Calculated properties

Calculations on the (O_N + C_Si) complex in beta-trisilicon tetranitride [No. 176] (charge -2, spin 1/2, on the N site with 3 Si at a mean 1.74 Å, about C1 symmetry, nucleus: Si with 4 N at 1.74 to 1.76 Å, 2.92 Å from the atom with the most spin) with HSE06 hybrid DFT yield a net spin on the atom (in its Voronoi cell) of 0.018 electrons, a net s spin on the atom (in its PAW sphere) of 0.004 electrons, a net p spin on the atom (in its PAW sphere) of 0.006 electrons and a net d spin on the atom (in its PAW sphere) of 0.003 electrons.